Calculated properties

r²SCAN gives SrGa2S4 (strontium thiogallate) in Cccm a density of 3.53 g/cm³ and a cohesive energy of 4.12 eV/atom.